anisotropic Eliashberg theory in PBEsol gives In<sub>3</sub>Ti<sub>2</sub>Li [No. 123] a superconducting transition temperature from anisotropic Eliashberg theory of 0.0 K.

anisotropic Eliashberg theory in PBEsol gives In<sub>3</sub>Mg [No. 221] a superconducting transition temperature from anisotropic Eliashberg theory of 1.1 K.

anisotropic Eliashberg theory in PBEsol gives fluorite-type In<sub>2</sub>Pt a superconducting transition temperature from anisotropic Eliashberg theory of 0.0 K.

anisotropic Eliashberg theory in PBEsol predicts that Rh<sub>2</sub>ReMo [No. 123] has a superconducting transition temperature from anisotropic Eliashberg theory of 4.6 K.

anisotropic Eliashberg theory in PBEsol predicts that YLa [No. 166] has a superconducting transition temperature from anisotropic Eliashberg theory of 3.1 K. In experiments on YLa (phase not stated), the superconducting temperature is 1.7 K.

anisotropic Eliashberg theory in PBEsol predicts that Nb5W [Cmmm] has a superconducting transition temperature from anisotropic Eliashberg theory of 8.9 K.

anisotropic Eliashberg theory in PBEsol gives ordered Ba<sub>0.5</sub>Sr<sub>0.25</sub>Ca<sub>0.25</sub> [No. 225] a superconducting transition temperature from anisotropic Eliashberg theory of 0.0 K.

anisotropic Eliashberg theory in PBEsol gives Ti2AsSe [P-6m2] a superconducting transition temperature from anisotropic Eliashberg theory of 0.1 K.

anisotropic Eliashberg theory in PBEsol gives Ag<sub>3</sub>PdNa<sub>2</sub> [No. 166] a superconducting transition temperature from anisotropic Eliashberg theory of 0.0 K.

anisotropic Eliashberg theory in PBEsol predicts that AlBe<sub>2</sub>La [No. 160] has a superconducting transition temperature from anisotropic Eliashberg theory of 0.3 K.

anisotropic Eliashberg theory in PBEsol predicts that RuAcH<sub>3</sub> [No. 221] has a superconducting transition temperature from anisotropic Eliashberg theory of 3.1 K.

anisotropic Eliashberg theory in PBEsol gives Be<sub>5</sub>Sc [No. 191] a superconducting transition temperature from anisotropic Eliashberg theory of 0.0 K.

anisotropic Eliashberg theory in PBEsol predicts that Cu<sub>2</sub>Yb [No. 74] has a superconducting transition temperature from anisotropic Eliashberg theory of 0.0 K.

anisotropic Eliashberg theory in PBEsol gives Rh<sub>6</sub>CeSi<sub>4</sub> [No. 187] a superconducting transition temperature from anisotropic Eliashberg theory of 0.0 K.

anisotropic Eliashberg theory in PBEsol gives LiLuTl2 [P4/mmm] a superconducting transition temperature from anisotropic Eliashberg theory of 0.2 K.

anisotropic Eliashberg theory in PBEsol predicts that Al<sub>3</sub>Be<sub>4</sub>B<sub>4</sub> [No. 139] has a superconducting transition temperature from anisotropic Eliashberg theory of 1.2 K.